| Crystal | Case | Theory | Remark | C–H bond length [angstrom] | Height z (z = 0 at the top heavy atom of the adsorbate-free surface) [angstrom] |
|---|---|---|---|---|---|
| α-cristobalite SiO2(101) surface with 4.9 single silanol groups per nm² | C atom (in C5H5MgO3; bonded to H and 2 C; C-C 1.34 to 1.49 Å) of the adsorbed product of the step O-Mg(C5H5)* + O3 → O-Mg(C5H5O3)* (earlier: MgCp2 binds at O-H and loses Cp as CpH), 0.61 nm⁻² coverage | r2SCAN+rVV10 | the product may have lower forms | 1.08 | 2.9 |